First-principles data

| Formula | System | Functional | Remark | Result |
|---|---|---|---|---|
| bare RuAl(110) following oxygen adsorption, 16.0 × 10¹⁴ cm⁻² O added | reaction 1/2 O2(g) → O(surface), periodic surface cell, 1.00 nm² in area | RPBE//r2SCAN+rVV10 | r2SCAN+rVV10 missed its lab check; a rebuilt layer, which a real surface needn't reach; r2SCAN+rVV10's magnetism here may be an artefact | average reaction energy from zero to this coverage -3.28 eV; average ΔE of reaction over the coverage range from 12.0 per nm² to the present coverage -4.11 eV |
| bare Ru(0001) following oxygen adsorption, 11.9 × 10¹⁴ cm⁻² O added | reaction 1/2 O2(g) → O(surface), periodic surface cell, 0.76 nm² in area | r2SCAN+rVV10 | this method missed its lab check | average reaction energy from zero to this coverage -2.69 eV; average ΔE of reaction over the coverage range from 7.9 per nm² to the present coverage -2.21 eV |
| initially bare rutile TiO2(110), after replacing 5.2 O per nm² by 2 Br each | reaction O(surface) + Br2(g) → 2 Br(surface) + 1/2 O2(g), 1.15 nm² cell | r2SCAN+rVV10 | not checked against measurements; a rebuilt layer, which a real surface needn't reach; sensitive to the slab's thickness | average reaction energy from zero to this coverage 0.97 eV |
| bare AlN(10-10) following chlorine adsorption, 8.6 × 10¹⁴ cm⁻² Cl added | reaction HCl(g) → Cl(surface) + 1/2 H2(g), periodic surface cell, 0.93 nm² in area | rev-vdW-DF2//r2SCAN+rVV10 | not checked against measurements; a rebuilt layer, which a real surface needn't reach | average reaction energy from zero to this coverage -0.66 eV |